Within r2SCAN, the 119Sn Mössbauer spectrum of Ca8Au2Sn (C2/m) is found to have a chemical isomer shift of tin relative to SnO2 or CaSnO3 of 1.87 mm/s, a nuclear quadrupole splitting of Sn of -0.79 mm/s, a Vzz(Sn) of 8.92 ×10²¹ V/m² and a Sn-site field-gradient asymmetry parameter of 0.68.
tetragonal ordered Sr0.5Ca0.5MnO3 (I-42m) was studied in r2SCAN+U, where its valence-band hole effective mass within the ab plane equals 2.9 m₀ and its effective mass of holes in the c direction equals 1.0 m₀.
tetragonal Tl2VBr4F2 (I4/mmm) was studied in r2SCAN+U+rVV10, where its valence-band hole effective mass within the ab plane equals 1.2 m₀ and its effective mass of holes in the c direction equals 0.45 m₀.
Within r2SCAN, monoclinic K3IrF6 (P2_1/c) is found to have an avg. Bader vol. (K) of 19.4 Å^3, an avg. Bader vol. (Ir) of 14.1 Å^3 and an avg. Bader vol. (F) of 16.0 Å^3.
Within r2SCAN, Ca2Au15Bi2 (R-3m) is found to have a ρλ along the worst axis of 26.1 ×10⁻¹⁶ Ω m².
VFe3Ni12 (P4/mmm) was studied in r2SCAN, where its partial DOS of V 3d states at EF per eV and V atom equals 0.68, its partial DOS of Fe 3d states at EF per eV and Fe atom equals 0.29 and its partial DOS of Ni 3d states at EF per eV and Ni atom equals 0.57.
tetragonal CoNi2Rh (I4/mmm) was studied in r2SCAN, where its optical reflectivity R at 450 nm equals 69 %, its optical reflectivity R at 550 nm equals 67 %, its optical reflectivity R at 633 nm equals 68 % and its optical reflectivity R at 650 nm equals 67 %.
Within r2SCAN+U+rVV10, monoclinic CoIF2 (C2/m) is found to have a calculated band gap of 0.0 eV.
tetragonal Pd6AuSn (P4/mmm) was studied in r2SCAN, where its ε2 at 3 eV excluding the intraband (Drude) term equals 11 and its ε2 at 5 eV excluding the intraband (Drude) term equals 5.9.
Within r2SCAN+rVV10 shifted to the HSE06 gap, InGaGeF6 (P3m1) is found to have a refractive index at 589 nm (E ⊥ c) of 1.76 and a refractive index along the c axis at 589 nm of 1.71.
Within r2SCAN, tetragonal Y4ScMg5 (P4/mmm) is found to have a per-atom electron population of the occupied Y(4d) states of 2.5, a barycentre of the filled part of the Y 4d band referenced to the Fermi energy of -1.08 eV, a per-atom electron population of the occupied Sc(3d) states of 2.0 and a barycentre of the filled part of the Sc 3d band referenced to the Fermi energy of -0.88 eV.
monoclinic ZrMn6Fe6 (Cm) was studied in r2SCAN, where its elastic modulus c11 equals 206 GPa, its elastic modulus c12 equals 58.7 GPa, its elastic modulus c13 equals 75.3 GPa, its elastic modulus c22 equals 245 GPa, its elastic modulus c23 equals 47.0 GPa and its elastic modulus c33 equals 210 GPa.
tetragonal Al2TeSe2 (I4_1md) was studied in r2SCAN+rVV10, where its shear elastic modulus equals 20.2 GPa, its Young's modulus (Y) equals 49.0 GPa, its ν equals 0.21, its ρ equals 4.00 g/cm3, its bulk modulus B equals 28.1 GPa and its universal anisotropy index (5G_V/GR + KV/KR − 6) equals 0.29.
Within r2SCAN+rVV10, monoclinic LaGaSe2 (P2_1/m) is found to have a magnitude of the Ga quadrupole coupling constant of 31.6 MHz and a highest Ga NQR frequency of 16.1 MHz.
tetragonal InGa5Sn (P4/mmm) was studied in r2SCAN, where its closest Ga–Ga contact distance equals 2.86 angstrom, its NN In–Ga separation equals 2.86 angstrom and its NN Ga–Sn separation equals 2.96 angstrom.
Cs2CeCo2O6 (R-3m) was studied in r2SCAN+U, where its formation energy from the elements equals -2.0 eV/atom.